crystal & case & functional & result \\
\hline
Si$_{0.5}$Ge$_{0.5}$ (100) (2×1) dimer-reconstructed surface, one H per dimer atom, partly F-substituted (0.8 F/nm² in place of H) & recoil ejection of SiF from the surface, kick along the outward normal to the group SiF as a whole, which has 2 Si-Si and 1 Si-Ge bonds to the surface and whose Si lies 1.57 Å below the highest atom, 1.22 nm² cell at 0 K, one trajectory after a recoil of 8.598 eV & r²SCAN molecular dynamics & perpendicular kinetic energy E$_⊥$ of SiF at 97.3 fs 1.35 eV; perpendicular kinetic energy E$_⊥$ of SiF at 119.8 fs 1.10 eV; perpendicular kinetic energy E$_⊥$ of SiF at 143.8 fs 0.96 eV \\
H-terminated Si(110) (initially one H per surface Si) with 0.8 H atoms per nm² replaced by F & recoil ejection of SiF from the surface, kick along the outward normal to the group SiF as a whole, which has 3 Si-Si bonds to the surface and whose Si lies 1.31 Å below the highest atom, 1.25 nm² cell at 0 K, one trajectory after a recoil of 10.1 eV & r²SCAN molecular dynamics & perpendicular kinetic energy E$_⊥$ of SiF at 8.34 fs 9.12 eV; perpendicular kinetic energy E$_⊥$ of SiF at 17.1 fs 7.20 eV; perpendicular kinetic energy E$_⊥$ of SiF at 27.6 fs 5.02 eV; perpendicular kinetic energy E$_⊥$ of SiF at 39.6 fs 3.42 eV; perpendicular kinetic energy E$_⊥$ of SiF at 53.1 fs 2.38 eV; perpendicular kinetic energy E$_⊥$ of SiF at 71.1 fs 1.57 eV \\